First-principles data

Compound	Case	Method	Remark	Result
AlN(0001) with θ(NH2) = 0.75 and θ(NH3) = 0.25 on top-layer Al, holding the chemisorbed fragment from N-H* + MoOF4 → N-MoOF3* + HF	reaction MoOF3* + H2 → MoHF3(OH)*, supercell area 1.00 nm², p_gas = 10 Pa	transition-state theory on optB88-vdW//r2SCAN+rVV10	not checked against measurements; the adsorbed and transition states count from slightly different forms of the surface; the polar slab has an unscreened field; the precursor's own reaction is doubtful; the product can fall back, so it assumes a further step that takes 1 s; the reference surface relaxed to a lower form; with estimated vibrations	log10(r_net / s⁻¹) per site at 150 °C, competing reactions neglected -23.9; log10(r_net / s⁻¹) per site at 250 °C, competing reactions neglected -21.6; log10(r_net / s⁻¹) per site at 350 °C, competing reactions neglected -20.0; log10(r_net / s⁻¹) per site at 450 °C, competing reactions neglected -18.9
pristine Cu(111)	reaction RuO4 → RuO4* (between the inhibitors) at a full inhibitor layer of octylphosphonic acid (bound by OctPO3H2 → PC8H18O3* + ½ H2; 5.4 per nm²), less one molecule per cell,, supercell area 1.48 nm², p_gas = 10 Pa	transition-state theory on optB88-vdW//r2SCAN+rVV10	not checked against measurements; from a constrained structure, not a true saddle; the inhibitors move aside, over an unknown barrier; the reference layer relaxed to a lower form; the top may be a constrained point on the way into the layer; with estimated vibrations	log10(r_net / s⁻¹) per site at 150 °C, competing reactions neglected 0.8; log10(r_net / s⁻¹) per site at 250 °C, competing reactions neglected 0.8; log10(r_net / s⁻¹) per site at 350 °C, competing reactions neglected 0.6